Simulation summary

- HfNbCAs (P-6m2): r²SCAN band centre from the Fermi level (filled shells, As 4s) -11.52 eV, electrons per atom (filled shells, As 4p) 3.6, band centre from the Fermi level (filled shells, As 4p) -3.53 eV
- BaGaSi (P6_3/mmc, #194): r²SCAN interband ε2 (3 eV) 11, interband ε2 (5 eV) 7.4
- Zn2SnSb2 (I4cm, #108): r²SCAN+rVV10 field gradient Vzz (Sb) 6.49 ×10²¹ V/m², field gradient's asymmetry (Sb) 0.77, quadrupole coupling size (Sb) 85.2 MHz, highest NQR line (Sb) 23.4 MHz
- Cs2CaBr3Cl (Immm): r²SCAN + spin-orbit coupling valence spin splitting 0.00 meV, valence spin splitting coefficient α 0.00 eV Å, conduction spin splitting 0.00 meV, conduction spin splitting coefficient α 0.00 eV Å